Simulation summary

Calculations on an isolated Ti adatom at a close-packed step edge of Nb(110) with transition-state theory on PBEsol (remark: the same calculation in r2SCAN+rVV10 missed its lab check on barriers; functionals disagree on its spin; the prefactor is assumed, and may be tenfold off) yield a per-path rate constant for interlayer exchange down the step at 25 °C of 2000 s⁻¹, a per-path rate constant for interlayer exchange down the step at 100 °C of 120000 s⁻¹, a per-path rate constant for interlayer exchange down the step at 250 °C of 1.3e+07 s⁻¹ and a per-path rate constant for interlayer exchange down the step at 400 °C of 1.8e+08 s⁻¹.
With rev-vdW-DF2, we obtain for CHOH on the cymene-covered Ru(0001) surface (0.6 cymene nm⁻²) (1.59 nm² cell, cymene: p-cymene) (remark: this method missed its lab check on clean surfaces; an adsorbed state may be short-lived; the clean surface's cell may differ in width) an adsorption energy difference from the bare surface (positive if weaker) of 0.14 eV.
Calculations on a B–N defect pair (B$_{\mathrm{Si}}$–N$_{\mathrm{O}}$) in N$_2$OSi$_2$ (Cmc2$_1$, no. 36) (charge 0, spin 1, about C1 symmetry, nucleus: N with 1 B at 1.56 Å and 2 Si at 1.73 Å, 2.45 Å from the atom with the most spin) with HSE06 yield a nitrogen-14 hyperfine interaction tensor eigenvalue closest to zero of 5.10 MHz, a ¹⁴N HFC principal value A$_{ii}$ (second largest in magnitude) of 5.28 MHz, a principal ¹⁴N hyperfine coupling constant of largest magnitude of 15.0 MHz and a core polarisation term of the ¹⁴N isotropic HFCC of -3.05 MHz.
Calculations on an O atom (neighbours Ga at 1.80 Å (which has 4 O), Ga at 1.82 Å (3 O); 2.64 Å from the defect) at an O vacancy (charge 0; the missing O was bonded to 1 In and 2 Ga; nearest metals Ga at 1.3 Å, Ga at 1.8 Å, In at 2.4 Å, Ga at 3.3 Å and Ga at 3.6 Å) in a-InGaO (In:Ga = 1:5) (1 eV broadening, energies calibrated against the measured ZnO peak) with r2SCAN with a full core hole (remark: such values missed their lab check; a learned potential made the glass) yield an E$_{onset}$ (O K-edge, σ = 0.25 Mb) of 531.46 eV, an absorption-weighted mean photon energy ⟨E⟩ at the O K edge from 528 to 548 eV of 538.93 eV, an energy of the 1st of 5 peaks in the oxygen K-edge X-ray absorption spectrum of 533.0 eV, an O K-edge NEXAFS peak energy (2nd peak out of 5) of 535.4 eV, a position of the 3rd of 5 oxygen K-edge X-ray absorption peaks of 538.4 eV and a location of the 4th of 5 maxima in the O K-edge absorption cross-section of 540.4 eV.